DFT results

Q: What does transition-state theory on HSE06-D3(BJ)//r2SCAN+rVV10 give for the reaction RuCp2 → Ru(C5H5)* + C5H5* (RuCp2 = bis(cyclopentadienyl)ruthenium) on amorphous HfO2 surface bearing 6.7 OH groups per nm² (at a gas pressure of 10 Pa, in a 1.19 nm² simulation cell) (remark: r2SCAN+rVV10 missed its lab check on sticking probabilities; a higher saddle may lie on the way; a lower path may exist; crowded by its periodic images; one patch of a glass that a learned potential made; the product can fall back, so it assumes a further step that takes 1 s; the saddle covers only part of the step; the saddle may be that of another motion; with estimated vibrations)?
A: The log₁₀ of the net reaction rate per surface site (s⁻¹) at 150 °C, side reactions ignored is -24.3, the log₁₀ of the net reaction rate per surface site (s⁻¹) at 250 °C, side reactions ignored is -21.1, the log₁₀ of the net reaction rate per surface site (s⁻¹) at 350 °C, side reactions ignored is -19.9 and the log₁₀ of the net reaction rate per surface site (s⁻¹) at 450 °C, side reactions ignored is -19.0.

Q: What does r2SCAN+rVV10 give for a Se atom (bonded to 3 Ir of the surface) of reacted H2Se (split into Se (on Ir) and 2 × H (on Ir)) on bare Ir(111) surface (adsorbate coverage of 0.98 per nm²) (remark: other products may be lower)?
A: The shortest Se–Ir bond length to the surface is 2.41 Å, the largest Se(adsorbate)–Ir(surface) bond distance is 2.45 Å and the vertical distance above the highest heavy atom of the adsorbate-free surface is 1.9 Å.

Task: estimate the r2SCAN+rVV10 result for an α-PbO2-type TiO2 supercell of 8 formula units with 4 Ti replaced by Al and another 4 by Sb (stress-free, lowest-energy arrangement identified) (remark: this method missed its lab check; these methods wrongly put other TiO2 phases below rutile; the α-PbO2-type cell's phonons weren't tested).
Answer: relative phase energy E − E(rutile) 11.6 meV per formula unit

Task: estimate the r2SCAN ΔSCF on r2SCAN+rVV10 geometries result for a Ru atom (bonded to 7 C) of intact adsorbed tricarbonyl(1,3-cyclohexadiene)ruthenium on bare Cu(111) surface (adsorbate coverage of 1.14 per nm²) (remark: not checked against measurements; at best metastable, as a reacted form is lower; less sure for a transition metal in a compound).
Answer: core-level Ru 3d5/2 binding-energy shift (relative to Ru bonded to 7 C in gaseous Ru(chd)(CO)3, after adding the adsorbate-free surface's work function) -1.50 eV, initial-state part of the Ru 3d5/2 shift (relative to Ru bonded to 7 C in gaseous Ru(chd)(CO)3, after adding the adsorbate-free surface's work function) 0.83 eV and final-state (screening) part of the Ru 3d5/2 shift (relative to Ru bonded to 7 C in gaseous Ru(chd)(CO)3, after adding the adsorbate-free surface's work function) -2.33 eV

Task: estimate the harmonic transition-state theory on rev-vdW-DF2 result for the reaction SiCl4* → SiCl3* + Cl* on Co/Si-terminated CoSi(100) (remark: this method missed its lab check on barriers).
Answer: log10(k_1/s⁻¹), forward step, T = 200 °C 7.2, log10(k_1/s⁻¹), forward step, T = 300 °C 8.1, log10(k_1/s⁻¹), forward step, T = 400 °C 8.8, log10 of the backward rate constant in site⁻¹ s⁻¹ at 300 °C and unit coverages -2.8 and common logarithm of the reaction probability per molecule striking the surface from the gas at 300 °C -2.7

Task: estimate the DFT (r2SCAN) result for a Ga atom (bonded to 4 O; 3.34 Å from the defect) at interstitial H (charge -1; as a hydroxyl; nearest metals Ga at 2.5 Å, Ga at 2.7 Å, In at 2.8 Å, In at 3.0 Å and Ga at 3.2 Å) in amorphous oxide with a metal composition of In:Ga:Zn = 2:3:1 (remark: such values missed their lab check; a learned potential made the glass; it may ionize in a larger cell; metals trap two of the electrons, and in HSE06 such forms are almost never as stable as charge +1).
Answer: C_Q (e²qQ/h) of ⁷¹Ga 11.9 MHz and EFG tensor asymmetry 0.75

Q: What does scalar-relativistic CCSD(T) give for an isolated pair of neutral Cl and Y atoms (lowest electronic state found, relative to the separate atoms) (remark: not checked against measurements; less sure, as one determinant describes the pair poorly)?
A: The potential energy of interaction with the atoms 1.1 Å apart is 84.52 eV.

Q: What does r2SCAN-D4//PBE0-D3(BJ) give for the gas-phase reaction AsEt3 → AsHEt2 + C2H4 (remark: not checked against measurements)?
A: The ΔH‡_298K for a single step is 245.7 kJ/mol.

Q: What does DFT (r2SCAN) give for an O atom (bonded to 1 Ga and 2 Zn; 3.76 Å from the defect) at interstitial H (charge +1; as a hydroxyl; nearest metals Zn at 2.4 Å, In at 2.4 Å, Zn at 2.6 Å, Ga at 2.7 Å and Zn at 2.9 Å) in amorphous oxide with a metal composition of In:Ga:Zn = 2:2:1 (remark: not checked against measurements; a learned potential made the glass; without the cell's charged background, about 0.2 eV higher per unit of positive charge; with the core hole its sign may differ)?
A: The initial-state O 1s core-level shift (CLS) from the mean O binding energy in the defect-free film is -0.41 eV and the O 1s BE shift (initial state only, same atom, defective minus pristine) is 0.06 eV.

Task: estimate the DFT (r2SCAN) result for Si-site Mg neighboring O-site S in alpha-quartz SiO2 (P3_221) (in the q = +2 charge state) (remark: such values missed their lab check).
Answer: initial-state chemical shift of the silicon 2p binding energy for one atom 3.2 Å from the centre of the defect, referenced to the perfect lattice 0.84 eV, ΔE_B(O 1s) relative to the perfect crystal (initial state, mean of 2 atoms 3.3 Å from the defect centre) 1.81 eV, initial-state chemical shift of the oxygen 1s binding energy for one atom 3.7 Å from the centre of the defect, referenced to the perfect lattice 2.75 eV, ΔE_B(O 1s) relative to the perfect crystal (initial state, mean of 2 atoms 3.8 Å from the defect centre) 1.94 eV, initial-state chemical shift of the oxygen 1s binding energy for one atom 3.9 Å from the centre of the defect, referenced to the perfect lattice 1.77 eV and initial-state chemical shift of the oxygen 1s binding energy for one atom 4.1 Å from the centre of the defect, referenced to the perfect lattice 2.75 eV

Q: What does rev-vdW-DF2//r2SCAN+rVV10 give for the etch step (*Si)(*SiH)2SiH + HCl(g) → (*Si)(*SiH)2SiCl + H2(g) (HCl replacing H) on Si(110) with a monolayer of H (one on each outermost Si atom) (computational cell spanning 1.25 nm² in the surface plane) (remark: not checked against measurements)?
A: The E_ads of the reactant (negative if bound) is -0.14 eV, the ΔE_rxn with reactants and products at infinite separation is -0.85 eV and the relative energy of the adsorbed product state (separated reactants = 0) is -0.10 eV.

Task: estimate the DLPNO-CCSD(T)/CBS//B3LYP-D4 plus ωB97M-V/SMD solvation result for the aqueous cleavage of the Ge-O bond of GeH2(SiH3)-OH (a cluster model of SiGe) by F⁻ (3 further explicit waters, etchant at 1 mol/L, an alternative to the lowest path found, associative path) (remark: this method missed its lab check; rough, as a constrained structure stands in for a saddle).
Answer: largest free energy barrier at 25 °C measured from the reactants or any preceding minimum 94.6 kJ/mol

Q: What does r2SCAN with HSE06 band edges give for Sb on Al's site in ScAl7N8 (Cm) (an ordered alloy, on the 2a site with 4 N neighbours at a mean 1.91 Å, in the growth that favours it most, with chemical potentials relative to the elements of 0 eV for Sb and -2.23 eV for Al) (remark: the host itself is unstable; the chemical potentials are unsure; not checked against measurements)?
A: The E_form at the VBM (q = +2) is -1.67 eV, the E_form at the VBM (q = +1) is 1.25 eV, the E_form at the VBM (q = 0) is 4.30 eV, the E_form at the VBM (q = -1) is 8.56 eV, the E_form at the VBM (q = -2) is 13.07 eV and the E_form at the VBM (q = -3) is 18.62 eV.

Task: estimate the r2SCAN+rVV10 result for the reaction H2(g) + CH3* → H* + CH4(g) (exchange with a surface group; the molecule's H atom bonds to the surface group's C atom, and the rest of the molecule stays on the surface) at a surface In atom on otherwise clean InP(001) with the (2×4) mixed-dimer reconstruction (P-H at a neighbouring site, 2.77 nm² periodic surface cell).
Answer: net Bader charge of the reacting In atom at the saddle point 0.57 e and net Bader charge of the reacting C atom at the saddle point -0.39 e

Task: estimate the r2SCAN+rVV10 result for one Hf atom on free-standing monolayer 1H-MoSe2 with two Se vacancies, one in each face and as close as they can be (remark: not checked against measurements; leaving the opening costs more).
Answer: energy barrier for passing through the monolayer from the landing site 2.19 eV

Task: estimate the rev-vdW-DF2 result for SiHBr(ads) → SiH(ads) + Br(ads) on the W(110) surface (remark: this method missed its lab check).
Answer: activation energy (E_a) relative to the adsorbed reactant state 0.25 eV

Q: What does harmonic transition-state theory on rev-vdW-DF2 give for the reaction CH3Cl* → CH3* + Cl* on Si-terminated tetragonal MoSi2(112) (remark: this method missed its lab check on barriers)?
A: The log10(k_1/s⁻¹), forward step, T = 200 °C is 5.6, the log10(k_1/s⁻¹), forward step, T = 300 °C is 6.7, the log10(k_1/s⁻¹), forward step, T = 400 °C is 7.5, the log10 of the backward rate constant in site⁻¹ s⁻¹ at 300 °C and unit coverages is -13.1 and the common logarithm of the reaction probability per molecule striking the surface from the gas at 300 °C is -4.8.

Task: estimate the rev-vdW-DF2//r2SCAN+rVV10 result for the reaction Si-H* + SiH4 → Si-SiH3* + H2 on Si0.5Ge0.5(100)-(2×1) with the dangling bond of each dimer atom saturated by one H (cell footprint 1.22 nm²) (remark: r2SCAN+rVV10 missed its lab check on barriers; one random arrangement of the alloy; other bonds change too).
Answer: activation barrier from the adsorbed state 2.07 eV and transition-state energy relative to the separated reactants 1.86 eV

Task: estimate the r2SCAN with a full core hole result for an O atom (of a hydroxyl; neighbours Ga at 1.84 Å (which has 4 O), In at 2.17 Å (6 O); H at 0.997 Å; 1.0 Å from the defect) at interstitial H (charge +1; as a hydroxyl; nearest metals Zn at 2.4 Å, Ga at 2.4 Å, In at 2.7 Å, Zn at 3.1 Å and In at 3.1 Å) in amorphous oxide with a metal composition of In:Ga:Zn = 1:3:2 (remark: such values missed their lab check; a learned potential made the glass).
Answer: O K-edge NEXAFS onset shift referenced to the same atom without the defect 1.74 eV and O K-edge XAS centroid shift vs. the same atom in the defect-free structure 1.05 eV

Q: What does r2SCAN+rVV10//rev-vdW-DF2 give for the reaction Ti(N(CH3)2)2* → Ti(CH3NCH2)(N(CH3)2)* + H* on Si-terminated C49-TiSi2(021) (axes a < c < b) (remark: the same calculation in rev-vdW-DF2 missed its lab check; the barrier may be too low, as DFT didn't follow the whole path)?
A: The activation energy (E_a) relative to the adsorbed reactant state is 0.88 eV.

Task: estimate the PBEsol on HSE06 geometries result for Ga-site Re in monoclinic indium gallium zinc oxide InGaZnO4 (P2/m) (Ga and Zn ordered in rows, charge +3, spin 1/2, about Cs symmetry, nucleus: In with 6 O at 2.11 to 2.36 Å, 3.72 Å from the atom with the most spin, mean of 2 alike) (remark: the sign means little, as η is near 1).
Answer: C_Q(¹¹⁵In) 179 MHz

Q: What does HSE06 on r2SCAN geometries give for an O atom (bonded to 3 In and 1 Zn; 3.11 Å from the defect) at an O vacancy (charge +2; the missing O was bonded to 2 In, 1 Ga and 1 Zn; nearest metals Ga at 2.0 Å, In at 2.1 Å, In at 2.5 Å, Zn at 2.6 Å and Zn at 3.2 Å) in amorphous In-Ga-Zn oxide (In:Ga:Zn = 4:2:3) (remark: such values missed their lab check; a learned potential made the glass)?
A: The ¹⁷O C_Q is -1.78 MHz.

Q: What does HSE06 (relaxed in HSE06) + transition-state theory with r2SCAN prefactors give for H interstitial in 5:1:3 (In:Ga:Zn) amorphous In-Ga-Zn oxide (averaged across samples) (remark: a learned potential made the glass; the activation energy is too high, to judge by measurements)?
A: The log D (base 10, D in cm²/s) for the +1 charge state at 100 °C is -19.7, the log D (base 10, D in cm²/s) for the +1 charge state at 200 °C is -15.8, the log D (base 10, D in cm²/s) for the +1 charge state at 300 °C is -13.2 and the log D (base 10, D in cm²/s) for the +1 charge state at 400 °C is -11.4.

Task: estimate the HISS result for near-interface oxygen vacancy in a-SiO2/a-InGaZnO4 (1.3 Å into the amorphous SiO2 from interface 2, total charge +1, reaction: among the atoms of Si-H-Si, a step that breaks In-O, Zn-O, Zn-O, O-Si and Si-H and forms In-O, Zn-O, Si-Si and O-H) (remark: one path at one site in one model; a more direct path may be much lower; an end point may not be fully relaxed; more than one step, with one saddle converged; the path dips below its end; the products have a lower arrangement; not checked against measurements).
Answer: activation energy for the reverse reaction, E_a,r 0.46 eV